| compound | system | method | remark | oxygen-17 quadrupolar coupling C_Q [MHz] | η (EFG) |
|---|---|---|---|---|---|
| a-InGaZnO<sub>4</sub> (cooling rate 270 K/ps) | O atom (bonded to 1 Ga and 2 Zn; 2.60 Å from the defect) at interstitial H (charge -1; as H on metal; nearest metals Zn at 1.6 Å, In at 1.8 Å, Ga at 2.5 Å, Zn at 3.0 Å and In at 3.2 Å) | r²SCAN | such values missed their lab check; a learned potential made the glass; usually not the lowest form at this charge | 4.89 | 0.59 |